Task: estimate the DFT (r2SCAN) result for Er5Ni2Te2 (No. 63).
Answer: resistivity times mean free path along worst axis 47.1 ×10⁻¹⁶ Ω m²

Q: What does DFT (r2SCAN) give for ScZr11 (No. 191)?
A: The resistivity times mean free path along worst axis is 23.8 ×10⁻¹⁶ Ω m².

Task: estimate the DFT (r2SCAN) result for Ti2CoIr2CuAl2 (No. 115).
Answer: resistivity times mean free path along worst axis 14.9 ×10⁻¹⁶ Ω m²

Task: estimate the DFT (r2SCAN) result for LaCoC2 (No. 9).
Answer: resistivity times mean free path along worst axis 728 ×10⁻¹⁶ Ω m²

Task: estimate the DFT (r2SCAN) result for Ca4PtZn (C2/c).
Answer: resistivity times mean free path along worst axis 31.1 ×10⁻¹⁶ Ω m²

Task: estimate the DFT (r2SCAN) result for Ca2Pd5Pt5 (No. 47).
Answer: resistivity times mean free path along worst axis 17.8 ×10⁻¹⁶ Ω m²

Task: estimate the DFT (r2SCAN) result for YRh6Ge4 (No. 187).
Answer: resistivity times mean free path along worst axis 24.6 ×10⁻¹⁶ Ω m²

Task: estimate the DFT (r2SCAN) result for Ni2RhSb (No. 119).
Answer: resistivity times mean free path along worst axis 13.1 ×10⁻¹⁶ Ω m²

Q: What does DFT (r2SCAN) give for La3Mg4Al2 (No. 12)?
A: The resistivity times mean free path along worst axis is 33.3 ×10⁻¹⁶ Ω m².

Task: estimate the DFT (r2SCAN) result for Eu2Pt3Si5 (No. 72).
Answer: resistivity times mean free path along worst axis 33.6 ×10⁻¹⁶ Ω m²

Task: estimate the DFT (r2SCAN) result for InSn3 (No. 11).
Answer: resistivity times mean free path along worst axis 15.4 ×10⁻¹⁶ Ω m²

Q: What does DFT (r2SCAN) give for Th2Hg (No. 140)?
A: The resistivity times mean free path along worst axis is 15.3 ×10⁻¹⁶ Ω m².

Q: What does DFT (r2SCAN) give for Mn2NiCuN (No. 123)?
A: The resistivity times mean free path along worst axis is 85.1 ×10⁻¹⁶ Ω m².

Q: What does DFT (r2SCAN) give for V2MnB2 (P4/mbm)?
A: The resistivity times mean free path along worst axis is 11.2 ×10⁻¹⁶ Ω m².

Q: What does DFT (r2SCAN) give for La2Sc2Ge2C (No. 139)?
A: The resistivity times mean free path along worst axis is 166 ×10⁻¹⁶ Ω m².

Task: estimate the DFT (r2SCAN) result for LaY2Ru2 (No. 127).
Answer: resistivity times mean free path along worst axis 30.1 ×10⁻¹⁶ Ω m²

Task: estimate the DFT (r2SCAN) result for CaAu3AlSn (No. 15).
Answer: resistivity times mean free path along worst axis 34.9 ×10⁻¹⁶ Ω m²

Q: What does DFT (r2SCAN) give for Ti2ZnN (No. 63)?
A: The resistivity times mean free path along worst axis is 30.7 ×10⁻¹⁶ Ω m².

Task: estimate the DFT (r2SCAN) result for SrNiGaGe2 (No. 119).
Answer: resistivity times mean free path along worst axis 30.8 ×10⁻¹⁶ Ω m²

Q: What does DFT (r2SCAN) give for Zr2VNi9 (No. 123)?
A: The resistivity times mean free path along worst axis is 60.0 ×10⁻¹⁶ Ω m² and the spin polarisation of current is -2 %.

Q: What does DFT (r2SCAN) give for IrPt2 (No. 139)?
A: The resistivity times mean free path along worst axis is 4.21 ×10⁻¹⁶ Ω m².

Q: What does DFT (r2SCAN) give for Sr2MgPd4Si3 (No. 115)?
A: The resistivity times mean free path along worst axis is 24.0 ×10⁻¹⁶ Ω m².

Task: estimate the DFT (r2SCAN) result for Y3Ni4Ga2 (No. 12).
Answer: resistivity times mean free path along worst axis 28.4 ×10⁻¹⁶ Ω m²

Task: estimate the DFT (r2SCAN) result for Ba2MgZn4Ga3 (P-4m2).
Answer: resistivity times mean free path along worst axis 21.3 ×10⁻¹⁶ Ω m² and spin polarisation of current 9 %